Calculated properties

Formula & Symmetry & Case & Method & Remark & Energy relative to the P63/mmc structure [meV/atom] \\
\hline
Sr-Mg compound SrMg$_{2}$ & Cmcm, no. 63 & - & optB88-vdW & doubtful: it includes the strain energy of another functional's geometry & 77.92 \\
ε-GaTe & P-6m2 & - & rev-vdW-DF2 & - & -0.90 \\
hexagonal close-packed Mg & - & started as hcp & TPSS & doubtful: it includes the strain energy of another functional's geometry & -7.45 \\
WC-type MoN & P-6m2 & - & r2SCAN meta-GGA & doubtful: it includes the strain energy of another functional's geometry & 92.21 \\
ordered Mg$_{0.5}$Zn$_{0.5}$ & R$\bar{3}$m, no. 166 & - & PET-OMAD-S (machine-learned potential) & - & 92.25 \\
AlN & P63/mmc & started as NiAs type & GGA-PBE & - & 215.5 \\
CuBr-IV & - & - & PET-MAD-S 1.6+D3(BJ) (machine-learned potential) & - & -48.06 \\
cubic perovskite BaZrO$_{3}$ & - & started as R3m & GGA-PBEsol & - & -65.00 \\
BN & F$\bar{4}$3m, no. 216 & - & DFT-LDA & - & -63.11 \\
BaCO$_{3}$ & R3m, no. 160 & - & MACE-MPA-0 (machine-learned potential) & - & -88.48 \\
BC8 Sn & - & - & revTPSS & doubtful: it includes the strain energy of another functional's geometry & 27.18 \\
NbN & Fm-3m & - & SevenNet-l3i5 (machine-learned potential) & - & 170.7 \\
ordered Ba$_{0.75}$Ca$_{0.25}$ & Pm$\bar{3}$m, no. 221 & - & PET-OMAD-S (machine-learned potential) & - & -1.53 \\
zinc sulfide (ZnS) & P3m1, no. 156 & - & PBE+D3(BJ) & - & 74.26 \\
rhombohedral graphite (C) & - & started as R-3m (form 2) & LDA (VWN) & doubtful: it includes the strain energy of another functional's geometry & -2.16 \\
GaS & R-3m & - & PBE+D3(BJ) & - & 5.20 \\
copper selenide (CuSe) & Fm$\bar{3}$m, no. 225 & - & r2SCAN+D3(BJ) & doubtful & 33.55 \\
alpha-NaS & - & - & GGA-PBE & - & 2.45 \\
low quartz (SiO$_{2}$) & - & - & MACE-MPA-0 (machine-learned potential) & - & -2.25 \\
copper sulfide (CuS) & P6$_{3}$mc, no. 186 & - & MACE-MPA-0 (machine-learned potential) & doubtful: it includes the strain energy of another functional's geometry & 41.17 \\
palladium antimonide (PdSb) & P6$_{3}$/mmc, no. 194 & started as wurtzite & MACE-MPA-0 (machine-learned potential) & - & 239.7 \\
C15 MgZn$_{2}$ & Fd$\bar{3}$m, no. 227 & started as R32 & revTPSS & doubtful: it includes the strain energy of another functional's geometry & -0.08 \\
Ti3Ga & Fm-3m & - & r2SCAN meta-GGA & doubtful: it includes the strain energy of another functional's geometry & 91.44 \\
barium hydride (BaH$_{2}$) & Fm$\bar{3}$m, no. 225 & - & TPSS & doubtful: it includes the strain energy of another functional's geometry & 22.37 \\